PBE+D3(BJ) run on BiSbSeTe2 (C2/m), sheet, 2 layers finished: electron affinity = 4.45 eV
r2SCAN run on 4H-carborundum(10-10) (P63mc, #186), slab thickness 10.7 Å, H-passivated finished: ionization energy = 5.17 eV
PBEsol run on BaTlSiH (P3m1), (11-20) surface, 9.0 Å film finished: distance between the film's outermost nuclei = 9.294 Å, shortest distance between two atoms = 1.844 Å
LDA run on Au (Im-3m) finished: density of states within about 0.4 eV of the Fermi level = 0.279 states/eV per atom
WC run on Ni2GeSi(010) (P21/m, #11), film thickness 5.1 Å finished: density of states within about 0.2 eV of the Fermi level = 0.545 states/eV per atom
PET-OMat-S (machine-learned potential) run on Nb2AsP(010) (Imm2, #44), film thickness 3.4 Å finished: surface energy = 1.81 J/m2
PBE run on Cu4SbAs (P4mm, #99), Ge-on-As substitution, 1 of 4 replaced finished: substitution energy = 0.10 eV
PBEsol run on CdZnTe2(11-20) (R3m, #160), film thickness 6.8 Å finished: calculated band gap = 1.60 eV
LDA run on HfZrWN3 (Imm2), (010) surface, 6.7 Å film finished: calculated band gap = 0.00 eV
PET-OMAD-S+D3(BJ) (machine-learned potential) run on Ga5AlN6 (P31m, #157) finished: volume = 11.0 Å³/atom
PBEsol run on zinc-blende GaSb (F-43m), (110) surface, 6.6 Å film (remark: doubtful: the gap is so narrow that the bands may be crossed or inverted) finished: calculated smallest direct gap = 0.542 eV; vs observed: bulk GaSb (sphalerite, F-43m): band gap = 0.72 eV (at Γ)
PBE run on Hf2Te3S3, Se-on-S substitution (next to 2 Hf and 2 Te) in a sheet, 8.33% Se doping (remark: doubtful) finished: work function = 4.66 eV